Calculated properties

Calculations on Au6LiAg in Cmmm with DFT (PBEsol) yield a minimum optical phonon frequency ω_min at the Γ point (imaginary modes negative) of 54.28 1/cm.
Calculations on HgBaSe₂ in Amm2 (under uniaxial strain of +2% in the [100] direction) with DFT (PBEsol) yield a minimum optical phonon frequency ω_min at the Γ point (imaginary modes negative) of 26.22 1/cm.
With PET-OMat-S (machine-learned potential), we obtain for Ag₃Rb₃Sb₂ in R-3m a minimum optical phonon frequency ω_min at the Γ point (imaginary modes negative) of 32.15 1/cm.
With HSE06 hybrid DFT, we obtain for MgIn2SnN4 in I-42m (on the lattice of MgGa2SnN4) a minimum optical phonon frequency ω_min at the Γ point (imaginary modes negative) of 133.0 1/cm.